r2SCAN meta-GGA predicts that Y3Ag5Al6 [Immm] has a single-crystal elastic constant C11 of 167 GPa, a single-crystal elastic constant C12 of 76.1 GPa, a single-crystal elastic constant C13 of 44.5 GPa, a single-crystal elastic constant C22 of 119 GPa, a single-crystal elastic constant C23 of 65.3 GPa and a single-crystal elastic constant C33 of 157 GPa.
r²SCAN + SOC gives LiKCN₂ [P2/c, monoclinic] a SOC-induced valence-band spin splitting of 0.00 meV, a k-linear spin-splitting coefficient of the valence band of 0.00 eV Å, an energy separation of the spin-split conduction bands of 0.00 meV and a spin-splitting coefficient α_CB of 0.00 eV Å.
r2SCAN meta-GGA gives Ni5Ga3 [Cmmm] a ħω_p of 4.07 eV, a Fermi-surface rms average of v_F of 3.94 ×10⁵ m/s, an electrical resistivity times electron MFP of 13.1 ×10⁻¹⁶ Ω m², a minimum plasma frequency of 3.69 eV, a maximum Drude plasma frequency of 4.49 eV and a resistivity–mean free path product along the best axis of 11.2 ×10⁻¹⁶ Ω m².
r²SCAN+rVV10 predicts that C6H16O4SSn [P-1] has an electric field gradient V_zz at Sn of -53.2 ×10²¹ V/m², a tin electric field gradient (EFG) asymmetry parameter of 0.16, an electric field gradient V_zz at S of -3.95 ×10²¹ V/m², a sulfur electric field gradient (EFG) asymmetry parameter of 0.79, a magnitude of e²qQ/h at the S site of 6.63 MHz and a highest S NQR frequency of 3.64 MHz.
r2SCAN meta-GGA gives FePd4Pt3 [Pmmn] a ħω_p of 3.92 eV, a Fermi-surface rms average of v_F of 3.38 ×10⁵ m/s, an electrical resistivity times electron MFP of 13.5 ×10⁻¹⁶ Ω m², a minimum plasma frequency of 3.83 eV, a maximum Drude plasma frequency of 4.09 eV and a resistivity–mean free path product along the best axis of 12.0 ×10⁻¹⁶ Ω m².
HSE06 hybrid DFT predicts that Tl₂RbCsCl₄ [P2/m, monoclinic] has a computed energy band gap of 4.3 eV.
r2SCAN meta-GGA predicts that TiScSb [I4/mmm, tetragonal] has an average titanium spin moment with its induced spin polarisation included of 1.52 Bohr magnetons.
r2SCAN meta-GGA predicts that Be₉Ta₂Ti [R-3m, rhombohedral] has an average QTAIM atomic volume of Ti of 11.1 Å3, an average QTAIM atomic volume of Ta of 17.4 Å3 and an average QTAIM atomic volume of Be of 8.8 Å3.